Relaxed structures from a DFT study of interstitial Si at the C core of the 90° Shockley partial in SiC (F-43m)

They can include metastable forms and reference structures, such as a clean host or a free molecule. Learned potentials proposed many of the starting structures, and made any amorphous part.

The defect in the dipole's cell (C288Si289, charge +1, net moment 1 μB), relaxed in r2SCAN:
577
Lattice="15.0888 -15.1411 0.0158 16.9147 15.1411 -0.0209 0 0 12.3218" pbc="T T T"
C 15.722 -12.925 0.012
Si 17.471 -12.287 0.013
C 8.453 -7.866 0.011
C 13.832 -7.872 0.006
Si 15.612 -7.251 0.006
C 15.638 -5.361 0.006
C 20.901 -5.409 0.003
Si 22.667 -4.828 0.008
Si 6.601 -4.694 0.009
Si 17.421 -4.74 0.003
C 22.675 -2.964 0.013
C 27.832 -2.868 0.007
C 6.525 -2.804 0.006
C 12.187 -2.817 0.001
C 17.521 -2.85 0.003
Si 24.411 -2.346 0.044
Si 2.881 -2.197 0.012
Si 14.02 -2.193 0.003
C 2.628 -0.31 0.036
C 14.28 -0.31 0.004
Si 0.829 0.323 0.009
Si 6.056 0.359 0.018
C 21.757 2.121 -0.003
C 16.279 2.214 0
Si 18.085 2.84 -0.001
Si 23.621 2.759 0.007
Si 12.824 2.905 0
C 18.16 4.731 0.001
C 23.581 4.681 0.007
C 12.869 4.772 0.002
Si 19.96 5.345 0.004
Si 14.631 5.385 0.001
Si 25.379 5.36 -0.007
C 9.342 7.244 -0.009
C 19.973 7.245 0
C 14.637 7.265 0.001
Si 11.107 7.852 0.002
Si 16.403 7.892 -0.003
Si 21.762 7.883 0.002
C 11.082 9.719 0.01
C 16.364 9.78 -0.006
C 21.734 9.785 -0.006
Si 12.822 10.383 -0.002
Si 18.131 10.409 -0.008
C 18.035 12.299 -0.013
C 24.5 -0.513 0.053
Si 10.907 0.506 0.139
Si 8.812 0.507 1.168
C 9.406 -2.729 1.449
Si 25.222 0.41 1.403
C 20.038 -10.37 1.531
Si 16.517 -9.773 1.549
C 11.153 -7.85 1.546
C 16.49 -7.889 1.547
C 21.778 -7.885 1.536
Si 18.255 -7.265 1.544
Si 23.548 -7.297 1.545
Si 12.945 -7.232 1.548
C 18.268 -5.389 1.546
C 7.551 -5.296 1.545
C 12.967 -5.338 1.548
Si 20.033 -4.794 1.546
Si 9.366 -4.655 1.507
Si 14.766 -4.723 1.547
C 14.865 -2.833 1.548
Si 16.674 -2.207 1.539
Si 11.329 -2.147 1.527
C 16.912 -0.32 1.525
C 26.892 -0.343 1.523
Si 18.731 0.302 1.497
Si 30.209 0.325 1.53
C 3.27 2.227 1.536
C 13.647 2.225 1.54
C 18.972 2.189 1.528
C 24.636 2.211 1.542
C 8.452 2.321 1.467
Si 20.82 2.783 1.53
Si 4.991 2.901 1.518
Si 10.202 2.95 1.525
Si 15.424 2.854 1.54
Si 26.421 2.885 1.542
C 15.497 4.742 1.539
C 20.864 4.69 1.537
C 10.224 4.8 1.536
C 26.314 4.759 1.536
Si 22.674 5.313 1.55
Si 6.703 5.397 1.507
Si 11.991 5.388 1.54
Si 17.278 5.369 1.538
C 22.677 7.24 1.541
C 11.989 7.255 1.545
C 17.293 7.26 1.537
Si 13.748 7.885 1.539
Si 19.075 7.888 1.536
C 13.71 9.768 1.538
C 19.044 9.784 1.534
Si 15.465 10.405 1.533
Si 20.824 10.428 1.533
C 15.372 12.294 1.525
Si 17.119 12.934 1.526
C 16.91 14.826 1.525
C 13.075 -12.921 1.552
Si 14.838 -12.289 1.554
C 14.752 -10.4 1.55
Si 11.185 -9.747 1.552
Si 7.55 -7.226 1.555
C 23.538 -5.439 1.552
Si 25.296 -4.837 1.567
C 25.268 -2.966 1.587
C 20.083 -2.923 1.55
C 3.829 -2.816 1.556
Si 21.833 -2.378 1.559
Si 26.971 -2.249 1.554
Si 5.613 -2.146 1.569
C 22.057 -0.523 1.624
C 5.344 -0.259 1.616
C 11.748 -0.296 1.588
Si 3.492 0.341 1.567
Si 13.488 0.333 1.558
Si 23.627 -0.408 2.547
C 9.09 -0.276 2.893
Si 8.598 -2.103 3.022
Si 7.584 2.946 3.016
C 7.586 4.802 3.042
C 15.729 -12.925 3.096
Si 17.479 -12.287 3.096
C 12.083 -10.391 3.093
C 17.404 -10.404 3.089
Si 13.86 -9.765 3.092
Si 19.157 -9.767 3.082
C 8.449 -7.874 3.094
C 13.832 -7.875 3.088
C 19.13 -7.896 3.084
Si 15.611 -7.253 3.087
Si 20.892 -7.291 3.081
Si 10.244 -7.217 3.083
C 15.634 -5.366 3.087
C 20.887 -5.433 3.088
C 10.255 -5.295 3.071
Si 22.651 -4.88 3.098
Si 12.077 -4.697 3.087
Si 17.412 -4.745 3.086
Si 6.653 -4.638 3.092
C 22.641 -3.041 3.111
C 17.497 -2.859 3.087
C 27.847 -2.872 3.091
C 12.154 -2.8 3.097
C 6.646 -2.671 3.092
Si 2.874 -2.2 3.09
Si 14.007 -2.188 3.091
Si 19.272 -2.247 3.086
C 19.444 -0.356 3.078
C 2.638 -0.309 3.092
C 14.277 -0.305 3.111
C 29.391 -0.315 3.085
Si 21.19 0.249 3.086
Si 0.844 0.324 3.081
Si 10.859 0.349 3.091
Si 16.078 0.324 3.084
Si 27.6 0.327 3.086
C 21.683 2.112 3.086
C 11.017 2.24 3.059
C 16.284 2.212 3.076
C 27.315 2.218 3.086
C 5.829 2.35 3.07
Si 23.614 2.693 3.125
Si 18.087 2.838 3.069
Si 12.79 2.859 3.074
Si 29.092 2.859 3.078
C 23.579 4.64 3.095
C 12.849 4.742 3.078
C 18.164 4.732 3.073
Si 19.964 5.349 3.072
Si 25.376 5.347 3.082
Si 9.348 5.4 3.071
Si 14.62 5.369 3.078
C 9.341 7.257 3.077
C 14.629 7.254 3.077
C 19.982 7.256 3.073
Si 11.107 7.86 3.086
Si 16.399 7.886 3.076
Si 21.777 7.897 3.075
C 11.084 9.728 3.098
C 16.361 9.775 3.073
C 21.765 9.822 3.071
Si 12.829 10.381 3.081
Si 18.128 10.406 3.072
C 18.031 12.296 3.067
Si 14.486 12.93 3.07
Si 24.388 -2.523 3.156
Si 6.02 0.5 3.218
C 23.448 -0.326 4.287
Si 8.11 0.511 4.253
C 13.074 -12.925 4.642
Si 14.838 -12.29 4.639
C 14.751 -10.402 4.633
C 20.037 -10.367 4.632
Si 11.167 -9.765 4.631
Si 16.517 -9.772 4.631
C 11.145 -7.863 4.623
C 16.49 -7.888 4.628
C 21.781 -7.885 4.621
Si 18.257 -7.262 4.624
Si 23.55 -7.293 4.636
Si 7.546 -7.229 4.632
Si 12.939 -7.241 4.626
C 18.271 -5.384 4.626
C 23.544 -5.435 4.643
C 7.548 -5.301 4.631
C 12.964 -5.348 4.623
Si 20.038 -4.786 4.628
Si 9.361 -4.66 4.623
Si 14.762 -4.729 4.626
C 20.089 -2.909 4.631
C 3.811 -2.836 4.624
C 14.86 -2.841 4.627
C 9.398 -2.733 4.62
Si 26.964 -2.253 4.623
Si 16.661 -2.209 4.626
Si 5.578 -2.147 4.629
C 22.03 -0.482 4.605
C 26.716 -0.362 4.562
C 16.884 -0.323 4.629
Si 13.422 0.343 4.648
Si 18.661 0.313 4.623
Si 30.228 0.323 4.616
C 3.264 2.227 4.626
C 13.635 2.225 4.619
C 18.944 2.197 4.614
C 8.444 2.321 4.551
Si 15.421 2.849 4.616
Si 20.78 2.811 4.612
Si 26.379 2.832 4.638
Si 4.988 2.906 4.622
Si 10.198 2.903 4.598
C 15.495 4.738 4.617
C 20.849 4.708 4.614
C 26.295 4.727 4.621
C 10.221 4.77 4.606
Si 22.66 5.321 4.621
Si 6.705 5.395 4.594
Si 11.987 5.377 4.619
Si 17.278 5.365 4.615
C 11.987 7.247 4.624
C 22.672 7.244 4.615
C 17.292 7.255 4.615
Si 13.749 7.876 4.618
Si 19.074 7.882 4.614
C 13.714 9.755 4.616
C 19.04 9.776 4.611
Si 15.468 10.399 4.614
Si 20.818 10.418 4.61
C 15.378 12.288 4.609
Si 17.125 12.932 4.611
C 16.935 14.826 4.611
Si 25.3 -4.831 4.668
C 25.273 -2.958 4.699
Si 21.848 -2.373 4.653
Si 11.285 -2.151 4.652
C 5.171 -0.285 4.684
C 11.566 -0.266 4.695
Si 3.431 0.333 4.652
C 24.594 2.147 4.724
Si 24.992 0.292 5.092
C 7.83 -0.285 5.962
Si 8.318 -2.137 6.094
C 19.502 -0.339 6.145
C 29.371 -0.334 6.139
Si 21.304 0.268 6.15
Si 27.575 0.265 6.115
C 21.657 2.152 6.143
C 5.882 2.254 6.146
Si 7.594 2.932 6.103
C 7.585 4.787 6.128
Si 9.35 5.383 6.146
Si 14.476 12.911 6.147
C 15.729 -12.925 6.181
Si 17.475 -12.284 6.178
C 12.064 -10.409 6.173
C 17.405 -10.397 6.171
Si 13.848 -9.774 6.173
Si 19.156 -9.746 6.165
C 8.443 -7.88 6.174
C 13.824 -7.881 6.168
C 19.139 -7.872 6.164
Si 15.607 -7.255 6.168
Si 20.907 -7.262 6.162
Si 10.242 -7.235 6.164
C 15.632 -5.365 6.168
C 20.922 -5.387 6.166
C 10.267 -5.326 6.151
Si 22.696 -4.8 6.183
Si 6.601 -4.695 6.17
Si 12.082 -4.712 6.163
Si 17.413 -4.741 6.167
C 17.501 -2.852 6.167
C 22.745 -2.909 6.186
C 27.841 -2.905 6.161
C 6.525 -2.805 6.167
C 12.181 -2.822 6.163
Si 2.883 -2.199 6.176
Si 14.012 -2.196 6.167
Si 19.281 -2.229 6.167
C 2.636 -0.311 6.204
C 14.269 -0.312 6.169
Si 0.842 0.323 6.183
Si 16.058 0.324 6.164
Si 6.058 0.359 6.18
C 16.274 2.212 6.16
C 27.283 2.162 6.171
C 11.075 2.349 6.153
Si 18.076 2.843 6.158
Si 23.528 2.761 6.2
Si 29.065 2.838 6.163
Si 12.826 2.903 6.16
C 18.157 4.732 6.158
C 23.549 4.68 6.17
C 12.87 4.771 6.16
Si 25.355 5.337 6.16
Si 14.632 5.383 6.16
Si 19.955 5.35 6.157
C 9.344 7.238 6.153
C 19.971 7.247 6.156
C 14.637 7.262 6.16
Si 11.107 7.851 6.168
Si 16.404 7.888 6.157
Si 21.76 7.881 6.156
C 11.083 9.718 6.187
C 16.365 9.775 6.155
C 21.734 9.783 6.151
Si 12.829 10.363 6.157
Si 18.133 10.405 6.153
C 18.038 12.295 6.152
Si 24.514 -2.311 6.301
Si 10.911 0.504 6.3
C 25.095 -0.492 6.815
Si 8.814 0.506 7.329
C 26.598 -0.49 7.521
C 9.405 -2.731 7.611
C 22.094 -0.39 7.638
C 8.453 2.319 7.628
C 13.069 -12.932 7.713
Si 14.832 -12.293 7.716
C 14.748 -10.404 7.711
C 20.039 -10.37 7.692
Si 11.138 -9.798 7.712
Si 16.515 -9.771 7.71
C 11.131 -7.884 7.707
C 16.492 -7.885 7.707
C 21.778 -7.887 7.697
Si 12.93 -7.251 7.709
Si 18.26 -7.256 7.705
Si 23.548 -7.303 7.706
Si 7.546 -7.226 7.715
C 23.541 -5.455 7.712
C 12.958 -5.351 7.709
C 18.281 -5.374 7.704
C 7.549 -5.296 7.706
Si 20.052 -4.763 7.705
Si 9.364 -4.658 7.669
Si 14.76 -4.73 7.709
C 20.121 -2.878 7.697
C 3.83 -2.818 7.718
C 14.856 -2.837 7.713
Si 21.889 -2.282 7.706
Si 26.966 -2.33 7.716
Si 16.664 -2.206 7.709
Si 5.614 -2.146 7.73
Si 11.328 -2.149 7.69
C 16.886 -0.318 7.708
Si 3.498 0.341 7.731
Si 13.487 0.332 7.726
Si 18.687 0.313 7.695
Si 30.187 0.315 7.687
C 3.274 2.227 7.699
C 13.648 2.224 7.703
C 18.946 2.199 7.699
Si 26.274 2.733 7.704
Si 20.78 2.813 7.702
Si 4.993 2.901 7.679
Si 10.204 2.947 7.685
Si 15.426 2.854 7.706
C 15.498 4.741 7.702
C 20.847 4.711 7.702
C 26.248 4.669 7.694
C 10.225 4.796 7.697
Si 22.654 5.336 7.711
Si 6.703 5.396 7.668
Si 11.993 5.383 7.7
Si 17.28 5.368 7.702
C 11.991 7.247 7.706
C 17.294 7.258 7.699
C 22.669 7.254 7.7
Si 13.749 7.879 7.702
Si 19.076 7.885 7.698
C 13.712 9.758 7.702
C 19.045 9.782 7.696
Si 15.465 10.397 7.696
Si 20.825 10.426 7.693
C 15.371 12.284 7.689
Si 17.115 12.929 7.689
C 16.898 14.822 7.688
Si 25.289 -4.847 7.762
C 25.262 -3.005 7.828
C 5.348 -0.259 7.778
C 11.748 -0.298 7.753
C 24.366 2.111 7.775
Si 23.847 0.24 7.953
C 9.089 -0.276 9.054
Si 27.427 0.273 9.146
C 12.061 -10.416 9.248
C 17.404 -10.404 9.248
Si 13.845 -9.777 9.248
Si 19.156 -9.765 9.242
C 13.826 -7.884 9.247
C 19.132 -7.893 9.243
Si 15.608 -7.256 9.246
Si 20.893 -7.284 9.238
Si 10.239 -7.224 9.243
C 15.637 -5.366 9.246
C 20.893 -5.426 9.241
C 10.254 -5.299 9.231
Si 22.657 -4.862 9.24
Si 12.075 -4.7 9.249
Si 17.419 -4.739 9.244
C 22.656 -3.038 9.227
C 17.514 -2.851 9.242
Si 19.298 -2.229 9.238
Si 8.597 -2.102 9.183
C 19.52 -0.34 9.228
C 29.292 -0.331 9.19
Si 0.84 0.323 9.236
Si 21.314 0.262 9.189
C 11.017 2.24 9.221
C 16.284 2.214 9.248
C 27.261 2.17 9.216
C 5.83 2.349 9.231
Si 18.087 2.842 9.248
Si 29.053 2.829 9.22
Si 7.585 2.944 9.177
Si 12.79 2.859 9.237
C 12.85 4.74 9.24
C 18.164 4.734 9.244
C 7.586 4.799 9.202
Si 25.358 5.339 9.238
Si 9.347 5.396 9.231
Si 14.621 5.369 9.241
Si 19.962 5.353 9.247
C 9.341 7.249 9.237
C 14.63 7.253 9.242
C 19.982 7.258 9.241
Si 16.399 7.884 9.239
Si 21.775 7.904 9.24
C 16.361 9.773 9.236
C 21.765 9.826 9.234
Si 12.824 10.365 9.249
Si 18.128 10.404 9.234
C 18.03 12.293 9.227
Si 14.466 12.919 9.223
C 15.731 -12.926 9.252
Si 17.479 -12.287 9.255
C 8.445 -7.878 9.252
Si 6.653 -4.636 9.253
C 27.841 -2.894 9.266
C 12.154 -2.802 9.26
C 6.647 -2.671 9.253
Si 24.337 -2.357 9.349
Si 2.873 -2.201 9.251
Si 14.007 -2.188 9.257
C 2.635 -0.31 9.251
C 14.278 -0.304 9.283
Si 10.858 0.349 9.254
Si 16.08 0.326 9.266
C 21.659 2.151 9.253
Si 23.528 2.782 9.297
C 23.549 4.694 9.266
Si 11.109 7.845 9.25
C 11.089 9.699 9.267
Si 6.022 0.499 9.38
C 23.807 -0.529 9.686
Si 8.11 0.511 10.415
C 22.305 -0.532 10.537
Si 21.879 -2.356 10.749
C 26.723 -0.352 10.743
Si 30.185 0.319 10.738
C 8.444 2.32 10.712
C 16.909 14.826 10.75
C 13.063 -12.929 10.779
Si 14.831 -12.294 10.788
C 14.748 -10.405 10.789
C 20.035 -10.368 10.791
Si 11.167 -9.766 10.787
Si 16.515 -9.774 10.788
C 11.146 -7.863 10.782
C 16.49 -7.888 10.787
C 21.777 -7.888 10.779
Si 18.257 -7.261 10.783
Si 23.545 -7.294 10.79
Si 7.548 -7.224 10.792
Si 12.941 -7.241 10.786
C 18.276 -5.382 10.784
C 23.534 -5.44 10.793
C 7.55 -5.298 10.791
C 12.968 -5.347 10.783
Si 20.045 -4.781 10.779
Si 25.289 -4.831 10.809
Si 9.363 -4.657 10.783
Si 14.768 -4.727 10.786
C 25.249 -2.976 10.834
C 20.111 -2.905 10.775
C 3.811 -2.835 10.785
C 14.873 -2.838 10.787
C 9.398 -2.732 10.781
Si 26.935 -2.253 10.789
Si 16.682 -2.205 10.786
Si 5.578 -2.147 10.79
Si 11.286 -2.149 10.814
C 5.17 -0.285 10.845
C 16.934 -0.32 10.794
Si 3.429 0.332 10.81
Si 13.42 0.345 10.813
Si 18.744 0.306 10.786
Si 24.909 0.289 10.836
C 3.263 2.226 10.785
C 13.634 2.227 10.784
C 18.964 2.196 10.791
C 24.575 2.166 10.802
Si 20.8 2.799 10.795
Si 26.365 2.831 10.771
Si 4.987 2.905 10.782
Si 10.197 2.903 10.759
Si 15.421 2.853 10.783
C 15.495 4.741 10.782
C 20.856 4.704 10.792
C 26.295 4.728 10.774
C 10.22 4.77 10.768
Si 22.659 5.343 10.798
Si 6.703 5.393 10.753
Si 11.987 5.373 10.782
Si 17.277 5.367 10.782
C 11.99 7.24 10.787
C 17.292 7.257 10.78
C 22.671 7.258 10.785
Si 13.748 7.877 10.784
Si 19.074 7.883 10.78
C 13.713 9.759 10.786
C 19.04 9.777 10.774
Si 15.465 10.402 10.775
Si 20.818 10.418 10.773
C 15.372 12.292 10.766
Si 17.118 12.933 10.765
C 11.564 -0.265 10.858
C 7.829 -0.284 12.124
C 12.081 -10.391 12.33
C 17.402 -10.401 12.33
Si 13.859 -9.765 12.33
Si 19.153 -9.751 12.323
C 19.132 -7.881 12.324
Si 20.898 -7.275 12.319
Si 10.251 -7.223 12.323
C 10.272 -5.318 12.31
Si 12.088 -4.706 12.323
Si 19.316 -2.237 12.314
Si 8.318 -2.137 12.255
C 19.655 -0.356 12.286
C 29.394 -0.32 12.292
Si 21.585 0.217 12.257
Si 16.076 0.325 12.315
Si 27.619 0.313 12.26
C 27.313 2.209 12.308
C 5.881 2.254 12.307
C 11.073 2.351 12.315
Si 7.593 2.933 12.264
Si 29.09 2.856 12.307
C 7.584 4.789 12.288
Si 9.348 5.387 12.306
Si 14.477 12.926 12.302
